Task: estimate the PBE result for a neutral Ga vacancy (VGa) (site 1 of 2) in monoclinic Ga$_{2}$In$_{3}$PAs$_{4}$ (space group Cm, No. 8) (30-atom host supercell) (remark: doubtful: the moment doesn't fit the electron count, so bands are partly filled on this k-mesh).
Answer: total spin magnetic moment of the cell 1.188 Bohr magnetons and max. atomic spin moment m$_{s}$ 0.141 Bohr magnetons

Q: What does LAK give for a neutral Ge vacancy (VGe) (site 2 of 2) in tetragonal ZnMgGe$_{2}$Sb$_{4}$ (space group I$\bar{4}$, No. 82) (32-atom host supercell) (remark: doubtful)?
A: The total spin magnetic moment of the cell is 0.250 Bohr magnetons and the max. atomic spin moment m$_{s}$ is 0.009 Bohr magnetons.

Task: estimate the PBE+D3(BJ) result for a neutral Al vacancy (VAl) in 2H-AlN (+2.4% biaxial strain in the (0001) plane, 48-atom supercell).
Answer: total spin magnetic moment of the cell 3 Bohr magnetons and max. atomic spin moment m$_{s}$ 0.416 Bohr magnetons

Task: estimate the PBEsol result for a neutral Sb vacancy (VSb) (site 6 of 6) in monoclinic Al$_{5}$GaSb$_{6}$ (space group Cm, No. 8) (36-atom host supercell) (remark: doubtful).
Answer: total spin magnetic moment of the cell 0.241 Bohr magnetons and max. atomic spin moment m$_{s}$ 0.024 Bohr magnetons

Q: What does PBE give for a neutral Ga vacancy (VGa) (next to 1 As and 3 P) in trigonal Ga$_{6}$P$_{3}$As$_{2}$Sb (space group P3m1, No. 156) (36-atom host supercell) (remark: doubtful)?
A: The total spin magnetic moment of the cell is 0.332 Bohr magnetons and the max. atomic spin moment m$_{s}$ is 0.039 Bohr magnetons.

Q: What does PBE+D3 give for substitutional Pb on the In site (PbIn) in rhombohedral AlInCdO$_{4}$ (space group R3m, No. 160) (+1.5% biaxial strain in the (0001) plane (indexed on the ordered cell), 1 in 4) (remark: doubtful)?
A: The total spin magnetic moment of the cell is 0.125 Bohr magnetons and the max. atomic spin moment m$_{s}$ is 0.061 Bohr magnetons.

Q: What does WC give for a neutral native K interstitial ($\mathrm{K_{i}}$) in cubic K$_{2}$S (space group Fm$\bar{3}$m, No. 225) (24-atom host supercell) (remark: doubtful)?
A: The total spin magnetic moment of the cell is 0.088 Bohr magnetons and the max. atomic spin moment m$_{s}$ is 0.006 Bohr magnetons.

Q: What does PBE give for substitutional Al on the Zr site (AlZr) (4-fold site) in spinel Zr$_{3}$N$_{4}$ (16.7% Al doping) (remark: doubtful)?
A: The total spin magnetic moment of the cell is 0.960 Bohr magnetons.

Q: What does PBE give for a neutral Cl vacancy (VCl) in tetragonal ordered CsCl$_{0.5}$Br$_{0.5}$ (space group P4/mmm, No. 123) (+1.2% biaxial strain in the (001) plane, 32-atom supercell)?
A: The total spin magnetic moment of the cell is 1 Bohr magnetons and the max. atomic spin moment m$_{s}$ is 0.137 Bohr magnetons.

Task: estimate the PBEsol result for substitutional Au on the Hg site (AuHg) in trigonal HgCdBeSe$_{3}$ (space group P3m1, No. 156) (1 in every 4 substituted) (remark: doubtful: the moment doesn't fit the electron count, so bands are partly filled on this k-mesh).
Answer: total spin magnetic moment of the cell 0.555 Bohr magnetons and max. atomic spin moment m$_{s}$ 0.091 Bohr magnetons

Task: estimate the PBE+D3(BJ) result for Hg substituting for Al in MgInAlO4 (space group R3m) (1 in 4) (remark: doubtful).
Answer: total spin magnetic moment of the cell 0.478 Bohr magnetons and max. atomic spin moment m$_{s}$ 0.104 Bohr magnetons

Task: estimate the r²SCAN result for Y substituting for Hf (site 2 of 2) in Hf3ZrO8 (space group Pmm2) (1 in 6) (remark: doubtful).
Answer: total spin magnetic moment of the cell 0.993 Bohr magnetons